Simulation summary

When Ac2GeMoO8 in I-4, no. 82 is calculated with r²SCAN + SOC, the spin splitting of the valence band is 0.00 meV, the conduction-band spin splitting Δc is 6 meV and the spin-splitting parameter α of the conduction band is 0.06 eV Å.
We ran r²SCAN on ordered Ta0.5Nb2.5Sn in P-4m2, no. 115 and found that its electron occupation of the 5p subshell per tin atom is 2.9 and its centre of gravity of the occupied Sn 5p states with respect to the Fermi energy is -3.22 eV.
When Y2Ni3Si5 in Ibam, no. 72 is calculated with r²SCAN, the N(EF) is 0.25 per eV per atom.
We ran r²SCAN+U on NaGdCu6O8 in Pm-3, no. 200 and found that its electron occupation of the 5d subshell per gadolinium atom is 1.3, its centre of gravity of the occupied Gd 5d states with respect to the top of the valence band is -4.06 eV, its electron occupation of the 4f subshell per gadolinium atom is 7.1, its centre of gravity of the occupied Gd 4f states with respect to the top of the valence band is -2.73 eV, its electron occupation of the 3d subshell per copper atom is 9.3 and its centre of gravity of the occupied Cu 3d states with respect to the top of the valence band is -4.22 eV.